DFT results

GW (G₀W₀@LDA) run on B1 barium monoselenide finished: theoretical minimum direct band gap = 3.149 eV; vs lab value: smallest direct gap = 3.66 eV (NaCl type, single crystal, 2 K, direct gap at X point)
HSE06@PBE run on rhombohedral MgBr2 (magnesium dibromide) (#166), at the lattice parameters of MgCl2 finished: theoretical minimum direct band gap = 6.024 eV; vs lab value: unstrained MgBr2 (P-3m1): band gap = 8.2 eV
PBE run on tetragonal KNaLi2Se2 (#99), ε_biax = -1% in the (001) plane finished: theoretical minimum direct band gap = 2.150 eV
GW (G₀W₀@PBE) run on trigonal Ga2PAs (#156), ε_biax = -1% in the (10-10) plane finished: theoretical minimum direct band gap = 1.488 eV; vs lab value: GaP0.5As0.5 (alloy, F-43m): smallest direct gap = 2.04 eV (polycrystal, 1e+17 carriers per cm³, 300 K, electroreflectance)
GW (G₀W₀@PBE) run on trigonal Ge3Si5 (#156), under +3.38% shear between [1-100] and [0001] finished: theoretical minimum direct band gap = 1.095 eV
HSE06@PBE run on alpha-lithium iodate, ε_biax = +2% in the (0001) plane finished: theoretical minimum direct band gap = 5.242 eV
HSE06 run on pyrochlore LHO (#227) finished: theoretical minimum direct band gap = 6.040 eV
HSE03 run on vysotskite (palladium monosulfide), under 3 GPa finished: theoretical minimum direct band gap = 0.879 eV; vs lab value: PdS (P42/m) at ambient pressure: band gap = 1.6 eV
HSE06@PBE run on rhombohedral LiSbS3 (#161) finished: theoretical minimum direct band gap = 1.155 eV
PBEsol run on orthorhombic HfTi3O8 (#71), (001) plane strained biaxially by +2.25%, remaining dimensions unchanged finished: theoretical minimum direct band gap = 2.018 eV
GW (G₀W₀@PBE) run on orthorhombic InGa2N3 (#44) finished: theoretical minimum direct band gap = 1.174 eV
PBE0 run on anatase titanium(IV) oxide, ε_biax = +2% in the (001) plane finished: theoretical minimum direct band gap = 4.601 eV; vs lab value: unstrained TiO2 (anatase, I41/amd): smallest direct gap = 3.5 eV